1. GaZnSc2 [Fm-3m, #225], (110) surface, 11.7-Å-thick slab: HISS (remark: doubtful: it includes the strain energy of another functional's geometry) E_surf 1.4 J/m^2
2. MnTiHfBa3O9 [P3m1, #156]: HSE06 calculated energy band gap 3.3 eV
3. TlAgO2 [R-3m, #166]: SevenNet-l3i5 (machine-learned potential) Hill shear modulus 19.29 GPa, VRH Young's modulus 54.14 GPa, single-crystal elastic constant C11 112.2 GPa, single-crystal elastic constant C12 65.07 GPa, single-crystal elastic constant C13 74.70 GPa, single-crystal elastic constant C33 233.8 GPa
4. MoW4Ta [P-3m1, #164], neutral W antisite on the Ta site (WTa), 36-atom cell, μi = μi(pure element): SevenNet-l3i5 (machine-learned potential) defect formation enthalpy ΔHf 0.6 eV
5. CuBaSi [P4/nmm, #129], neutral Si vacancy (VSi), 24-atom cell, μi = μi(pure element): HSE06 (remark: doubtful: it includes the strain energy of another functional's geometry) defect formation enthalpy ΔHf 1.0 eV
6. Pt13Co3 [Amm2, #38], neutral Pt antisite on the Co site (PtCo) (next to 2 Co and 10 Pt), 32-site supercell: PBEsol mean density of states in a window of roughly ±0.4 eV centred on EF 1.395 states/eV per atom, spin polarisation near the Fermi level -26.89 %, total magnetic moment per cell 17.7 μB, maximum local spin moment 2.110 μB
7. orthorhombic-I zirconium dioxide, (010) surface, 5.0-Å-thick slab: HSE06 electron affinity (EA) 3.0 eV; vs expt.: ZrO2 (phase not stated): electron affinity = 2.5 eV
8. YScSe2 [P4/mmm]: r2SCAN lattice constant a 3.983 Å, lattice parameter c 5.632 Å
9. CuCo3S8 [R-3, #148]: MS-B86bl mean density of states in a window of roughly ±0.4 eV centred on EF 0.563 states/eV per atom
10. LiCsSeO4 [F-43m, #216]: PBEsol volume per atom 19 Å3/atom
11. AlAgSiTe4 [I-4, #82], neutral Li interstitial defect (Li(i)), 35-site supercell: PBEsol calculated maximum gap around the Fermi energy 0.796 eV, calculated energy separation between the highest filled and lowest empty states 0.000 eV
12. gallium(III) arsenide [P42/mnm, #136], Ge incorporated on the As sublattice (GeAs), 1 in every 16 substituted: HSE06 (remark: doubtful: it includes the strain energy of another functional's geometry) substitution energy E_sub 1.8 eV
13. Al3Cu2Ba [P6/mmm, #191], Li incorporated on the Cu sublattice (LiCu), 1 in every 12 substituted: r2SCAN substitution energy E_sub 0.0 eV
14. Sn6MgBa2 [P-3m1, #164], (10-10) surface, 18.0-Å-thick slab: MVS calculated energy band gap 0.0 eV
15. SnGaPd2Sr [P4/nmm, #129], neutral Sn vacancy (VSn), 30-atom cell, μi = μi(pure element): MS0 (remark: doubtful: it includes the strain energy of another functional's geometry) defect formation enthalpy ΔHf 2.7 eV
16. Sn2Rh [I4/mcm, #140], (101) surface, 4.2-Å-thick slab: rev-vdW-DF2 work function φ 4.7 eV
17. In5NiPd4 [P4/mmm, #123], (110) surface, 6.8-Å-thick slab: PBEsol work function φ 4.5 eV
18. SrH2PbO2Br2 [Cm, #8], (010) surface, 10.1-Å-thick slab: TM IP 5.5 eV
19. VCuMgO4 [Cmcm, #63], Ti incorporated on the vanadium sublattice (Ti(V)), 1 in every 6 substituted: r2SCAN-L total magnetic moment per cell 1 μB, maximum local spin moment 0.208 μB
20. fluorite neptunium(IV) oxide, (110) surface, 9.4-Å-thick slab: PBEsol+U magnetization M 1.0 Bohr magnetons per atom
21. AlMgSrSi3 [P3m1, #156]: HSE06 (remark: doubtful: it includes the strain energy of another functional's geometry) formation energy from the elements -0.1 eV/atom
22. Nb2TaHf9O3 [P-3m1, #164]: HSE06 mean density of states in a window of roughly ±0.4 eV centred on EF 0.392 states/eV per atom
23. Ga2Ni2Ba [I4/mmm, #139], neutral Ni vacancy (VNi), 25-site supercell: HSE06 mean density of states in a window of roughly ±0.4 eV centred on EF 0.507 states/eV per atom
24. purple gold (AuAl2), Ag incorporated on the Al sublattice (AgAl), 1 in every 32 substituted: HSE06 (remark: doubtful) mean density of states in a window of roughly ±0.4 eV centred on EF 0.305 states/eV per atom
25. BaMnFeP2 [I-4m2], As substituting for P, 1 in 10: r2SCAN (remark: doubtful) substitution energy E_sub 0.2 eV
26. SrH4N2 [Fddd, #70], Sc incorporated on the Sr sublattice (ScSr), 1 in every 4 substituted: rVV10 calculated maximum gap around the Fermi energy 2.262 eV, calculated energy separation between the highest filled and lowest empty states 0.000 eV
27. Tl3Lu5 [P63/mcm, #193], neutral O interstitial defect (O(i)), Tl-rich limit, 32-atom supercell: BEEF-vdW (remark: doubtful: it includes the strain energy of another functional's geometry) defect formation enthalpy ΔHf -5.5 eV
28. CaPd6As4 [P-6m2], P substituting for As (9-fold site), 1 in 12: vdW-DF3-opt2 mean density of states in a window of roughly ±0.4 eV centred on EF 0.549 states/eV per atom
29. CaScB4 [P6/mmm]: PBEsol bulk modulus 159 GPa
30. B2 HfRu [Pm-3m], (110) surface, 18.1 Å film: r2SCAN calculated energy band gap 0.0 eV
31. Ta2Hf2SSe7 [P3m1, #156]: optB86b-vdW mean density of states in a window of roughly ±0.4 eV centred on EF 0.370 states/eV per atom
32. Ni3LaSi2 [P63/mmc, #194]: SevenNet-l3i5 (machine-learned potential) formation energy from the elements -0.7 eV/atom